compound & space group & system & functional & remark & result \\
\hline
amorphous Ga-Zn-O with Ga:Zn = 1:2 & - & Zn atom (bonded to 4 O; 2.42 Å from the defect) at interstitial H (charge -1; as a hydroxyl; nearest metals Zn at 2.4 Å, Zn at 2.4 Å, Zn at 2.7 Å, Zn at 2.9 Å and Ga at 3.3 Å) & HSE06 on r²SCAN geometries & such values missed their lab check; a learned potential made the glass; metals trap two of the electrons, and in HSE06 such forms are almost never as stable as charge +1; includes a lasting rearrangement of the glass & quadrupole coupling C_Q of ⁶⁷Zn 17.0 MHz \\
otherwise clean GaN(10-10) & - & reaction SiH4(g) + NH2* → NH(SiH3)* + H2(g) (exchange with a surface group; the molecule's Si atom gives one of its own H atoms to the leaving group, and takes the surface's) at a surface Ga atom, a neighbouring N bears H, 1.32 nm² cell & rev-vdW-DF2//r²SCAN+rVV10 & not checked against measurements; a higher saddle may lie on the way; other bonds change too; the reference surface relaxed to a lower form; the saddle covers only a later part of the step; the saddle covers only part of the step; the surface rearranged as it relaxed & reverse barrier (from the adsorbed products) 1.73 eV \\
Si & Fd-3m & interstitial Li at the coherent twin boundary on (111), charge +1, relative to its lowest site in the bulk & PBEsol on rescaled r²SCAN geometries (VASP) & not checked against measurements & site energy (0.0 Å from the fault's middle, beside 6 Si) -0.140 eV \\
borophosphosilicate glass (BPSG) with 3 B and 2 P atoms per 14 Si atoms (Si$_{28}$B$_{6}$P$_{4}$O$_{75}$ cell) & - & reaction P-O + HBr → P-Br + H-O of one molecule with one P-O bond, at one typical 1.58 Å bond of the attacked PO4 unit, leaving O attached to 1 B and 1 P, its other bond at 140° to this one & PBE0-D3(BJ) on r²SCAN+rVV10 geometries & the glass is a bond-switching model & calculated gap of the cell at Γ (before the molecule comes) 7.81 eV; calculated gap of the cell at Γ (with the molecule beside it, before it reacts) 6.18 eV; calculated gap of the cell at Γ (in the product) 7.47 eV \\
gaseous YCl2(OiPr) & - & name: dichloro(isopropoxo)yttrium & G0W0@ωB97X-D3(BJ)//ωB97X-D3(BJ) & not checked against measurements & binding energy of occupied level 7 (counted from the highest, with levels of like energy grouped) 13.7 eV; binding energy of occupied level 8 (counted from the highest, with levels of like energy grouped) 14.1 eV; binding energy of occupied level 9 (counted from the highest, with levels of like energy grouped) 15.1 eV; binding energy of occupied level 10 (counted from the highest, with levels of like energy grouped) 15.7 eV; binding energy of occupied level 11 (counted from the highest, with levels of like energy grouped) 16.5 eV; binding energy of occupied level 12 (counted from the highest, with levels of like energy grouped) 19.5 eV \\
(110)-oriented ZnF$_{2}$ surface & - & reaction Zn* + 2 F* + DME(g) → Zn vacancy + ZnF2(DME)(g) (DME = 1,2-dimethoxyethane) at a top Zn atom (originally bonded to 5 F), 1.65 nm² surface cell & ωB97M-V//r²SCAN+rVV10 & not checked against measurements & overall reaction energy per atom removed 2.70 eV \\
low-density non-crystalline InGaZnO$_{4}$ (mass density 5.24 g/cm³) & - & Zn atom (neighbours O at 1.95, 1.99 and 2.03 Å; H at 1.65 Å; nearest metal Ga at 2.74 Å; 1.65 Å from the defect) at an O vacancy with one H 2.1 Å away (charge -1; as H on metal; the missing O was bonded to 2 Ga and 1 Zn; the metals nearest to the vacant site are Ga at 1.4 Å, Ga at 1.4 Å, Zn at 1.9 Å, Ga at 3.8 Å and In at 3.8 Å) & HSE06 on r²SCAN geometries & such values missed their lab check; a learned potential made the glass; metals trap two of the electrons, and in HSE06 such forms are almost never as stable as charge +1 & quadrupole coupling C_Q of ⁶⁷Zn 16.6 MHz; field-gradient asymmetry η 0.83 \\
the reaction CoH(PF3)4* → Co(PF3)4* + H* on Co/Si-terminated CoSi(100) precovered with 5.1 P per nm² & - & 1.56 nm² cell & harmonic transition-state theory on optB88-vdW//rev-vdW-DF2 & the same calculation in rev-vdW-DF2 missed its lab check on clean surfaces' barriers & log10 of the forward rate constant in s⁻¹ (200 °C) 3.9; log10 of the forward rate constant in s⁻¹ (300 °C) 5.4; log10 of the forward rate constant in s⁻¹ (400 °C) 6.5; log10 of the reaction probability per collision from the gas (300 °C) -6.0 \\